DFT results

When AlGa3As4 (space group #6) is calculated with PET-OMAD-S (machine-learned potential), the atomic volume is 22.8 A^3/atom.
When W2AlC (space group #194) is calculated with r2SCAN, the atomic volume is 13.2 A^3/atom.
We ran rSCAN on B2 RhAl (at 3 GPa) and found that its atomic volume is 13.1 A^3/atom.
When NbMoN2 (space group P-3m1) (+1% biaxial strain in the (0001) plane) is calculated with r2SCAN, the atomic volume is 10.6 A^3/atom.